RuAl (Pm-3m), (4 4 -1) face, unreconstructed, vicinal to (110), lowest-energy edge termination in PBEsol at midway chemical potentials, whose least coordinated atom is Al with 7 neighbours, with 0.5 more Al atoms per period than the crystal and its terraces would have / RPBE on rescaled PBEsol geometries (remark: not checked against measurements) / work function 4.5 eV